DFT results

| compound | case | functional | remark | result |
|---|---|---|---|---|
| silanol-terminated SiO2(101) in the α-cristobalite structure, αOH = 4.9 OH/nm² (single silanols only) | reaction O-H* + Co(EtCp)2 → O-Co(EtCp)* + EtCpH (first ligand exchange), 1.63 nm² surface cell | r2SCAN+rVV10 | - | difference in zero-point energy between the transition state and the adsorbed state -0.13 eV; ZPE(TS) − ZPE(separated reactants) -0.11 eV; ZPE shift of the initial-state adsorption energy (before reaction) 0.02 eV |
| H/Si0.5Ge0.5(100)-(2×1) at a coverage of one H on each dimer atom | etch step (*Ge)(*Si)Ge(OH)2 + H2O(g) + H2O(g) → (*Ge)Ge(OH)3 + *SiH + H2O(g) (H2O breaking the Ge-Si back bond, with a second H2O as the proton's relay; once the site has reacted with 1 H2O), at the Ge that loses its 2.40 Å bond, starting from O at 1.79 and 1.80 Å, Si at 2.40 Å and Ge at 2.44 Å, 1.22 nm² surface cell | r2SCAN+rVV10 | one random arrangement of the alloy | change in zero-point energy from the adsorbed reactant to the transition state -0.15 eV; ΔZPE (separated reactants → TS) 0.06 eV; ZPE contribution to E_coads of both molecules before reaction 0.21 eV; ZPE(separated products) − ZPE(separated reactants) 0.00 eV |
| bare β-Si3N4(0001) | reaction ZrCp(NMe2)3 → Zr(C5H5)(NMe2)2* + NMe2* (dissociative adsorption), 1.50 nm² cell | r2SCAN+rVV10 | - | ZPE(TS) − ZPE(adsorbed reactants) -0.02 eV; ΔZPE (separated reactants → transition state) 0.07 eV; ZPE(adsorbed pre-reaction complex) − ZPE(separated reactants) 0.08 eV; ZPE contribution to the product energy relative to the separated reactants 0.06 eV |
| HfO2(-111) (monoclinic, fluorinated surface, 18.3 F/nm²) | etch step HCl(g) → Cl (on 1 Hf) + H (on 1 O), with the surface's Hf-F and Hf-F formed, and O-Hf and Hf-F parted (HCl splitting its H-Cl bond, starting over Hf and O), 1.31 nm² surface cell | r2SCAN+rVV10 | the saddle covers only a later part of the step; the surface is metastable, as it has a lower form | ZPVE correction to the activation barrier from the adsorbed state -0.05 eV; ΔZPE of the transition state relative to the separated reactants 0.01 eV |
| (2×1) dimer reconstruction of silicon (100) bearing one chemisorbed hydrogen atom on each dimer atom | reaction Si-H* + Al(OMe)3 → Si-Al(OMe)2* + MeOH (ligand exchange on a hydrogen-ended surface), 1.18 nm² supercell | r2SCAN+rVV10 | - | ZPE(TS) − ZPE(adsorbed reactants) -0.06 eV; ΔZPE (separated reactants → transition state) -0.05 eV; ZPE(adsorbed pre-reaction complex) − ZPE(separated reactants) 0.01 eV; ZPE(separated products) − ZPE(separated reactants) 0.05 eV |
| fluorinated α-Al2O3(0001) with 15.3 F/nm² | ligand transfer F* + Al(CH3)3 → CH3* + AlF(CH3)2, which hands CH3 to a top Al atom (originally bonded to 3 O and 3 F; already with 2 CH3 in place of as many F), 1.37 nm² surface cell | r2SCAN+rVV10 | other bonds change too; the saddle may be that of another motion | ZPVE correction to the activation barrier from the adsorbed state -0.02 eV; ΔZPE of the transition state relative to the separated reactants -0.01 eV |
| 4H-SiC(000-1), with one H on each top C atom | etch step (*Si)3CH + NF2(g) → (*Si)3C• + NHF2(g) (NF2• taking H), 0.98 nm² cell | r2SCAN+rVV10 | on the hexagonally stacked one of this polytype's two terraces | change in zero-point energy from the adsorbed reactant to the transition state -0.07 eV; ΔZPE (separated reactants → TS) -0.07 eV; zero-point energy term in the adsorption energy of the pre-reaction complex 0 eV; ZPE(separated products) − ZPE(separated reactants) 0.06 eV |
| fluorinated bixbyite In2O3(111), with 3.4 F per nm² | ligand transfer F* + Ga(NMe2)3 → NMe2* + GaF(NMe2)2, which hands NMe2 to a top In atom (originally bonded to 3 O and 3 F), 1.78 nm² cell | r2SCAN+rVV10 | the reagent may bind far more strongly at the surface's O | ZPVE correction to the activation barrier from the adsorbed state -0.03 eV; zero-point energy change upon adsorption prior to reaction 0.01 eV |
| InN(000-1)-(2×2)-In_ad, clean surface | reaction NH3(g) → NH2* + H* (dissociative adsorption; NH2 goes to the In adatom and H to the N rest atom) at an adatom and the nearest rest atom (bare In and bare N), 1.30 nm² surface cell | r2SCAN+rVV10 | - | difference in zero-point energy between the transition state and the adsorbed state -0.14 eV; ZPE(TS) − ZPE(separated reactants) -0.04 eV; ZPE shift of the initial-state adsorption energy (before reaction) 0.10 eV; change in zero-point energy from the separated reactants to the product 0.06 eV |
| hydroxylated MgO(111), with 13.1 bridging OH per nm² | reaction O-H* + Ti(NMe2)4 → O-Ti(NMe2)3* + HNMe2 (first ligand exchange), 0.91 nm² cell | r2SCAN+rVV10 | crowded by its periodic images | ZPE(TS) − ZPE(adsorbed reactants) -0.11 eV; ΔZPE (separated reactants → transition state) -0.11 eV |
| otherwise clean Ge(001)-(2×1) surface | reaction NH2* → NH* + H* (decomposition of an adsorbed fragment; the group's H moves to a surface Ge atom that is three or more bonds from its site, and its N atom bonds to a surface Ge atom that is bonded to its site) at the two atoms of one dimer (Ge-NH2 and Ge-H), 2.56 nm² surface cell | r2SCAN+rVV10 | - | ΔE_ZPE of activation -0.15 eV; ΔE_ZPE of the reaction -0.10 eV |
| clean (010) face of beta-Ga2O3 | etch step SOCl2(g) → Cl (on 2 Ga) + SOCl (on 1 Ga and 1 O) (SOCl2 breaking its S-Cl bond), 1.37 nm² surface cell | r2SCAN+rVV10 | the surface is metastable, as it has a lower form | change in zero-point energy from the adsorbed reactant to the transition state -0.01 eV; ΔZPE (separated reactants → TS) 0.02 eV; zero-point energy term in the adsorption energy of the pre-reaction complex 0.03 eV; ΔZPE_rxn (separated reactants → product) 0.05 eV |
| C(100)-(2×1):F diamond, singly F-terminated dimer atoms | etch step (*C)2(*CF)CF + F(g) → (*C)2CF2 + *CF• (F• breaking the C-C dimer bond), 1.01 nm² surface cell | r2SCAN+rVV10 | - | ZPVE correction to the activation barrier from the adsorbed state 0.01 eV; ΔZPE of the transition state relative to the separated reactants 0.02 eV; zero-point energy change upon adsorption prior to reaction 0.01 eV; ΔE_ZPE for the reaction, from isolated reactants to product 0.09 eV |